Simulation summary

Calculations on Al6Re (space group Cmcm) (0.2 at.% excess Re) with RPBE + transition-state theory with r2SCAN vibrations (remark: the same calculation in r2SCAN missed its lab check on diffusion in compounds; a lower path may exist) yield a diffusion activation energy Q in the c direction at 300 °C for net transport of entire formula units (not tracer diffusion) of 2.82 eV, a base-10 logarithm of the formula-unit diffusion coefficient for net, non-tracer transport parallel to c, in cm²/s, at 100 °C of -38.9, a base-10 logarithm of the formula-unit diffusion coefficient for net, non-tracer transport parallel to c, in cm²/s, at 300 °C of -25.6 and a base-10 logarithm of the formula-unit diffusion coefficient for net, non-tracer transport parallel to c, in cm²/s, at 400 °C of -21.9.

Calculations on Al3Hf (space group I4/mmm, #139) (D0_22 structure, 0.2 at.% excess Hf) with PBEsol + transition-state theory with r2SCAN vibrations (remark: the same calculation in r2SCAN missed its lab check on diffusion in compounds; a lower path may exist) yield a diffusion activation energy Q in the c direction at 300 °C for net transport of entire formula units (not tracer diffusion) of 3.31 eV, a base-10 logarithm of the formula-unit diffusion coefficient for net, non-tracer transport parallel to c, in cm²/s, at 100 °C of -47.0, a base-10 logarithm of the formula-unit diffusion coefficient for net, non-tracer transport parallel to c, in cm²/s, at 300 °C of -31.4 and a base-10 logarithm of the formula-unit diffusion coefficient for net, non-tracer transport parallel to c, in cm²/s, at 400 °C of -27.1.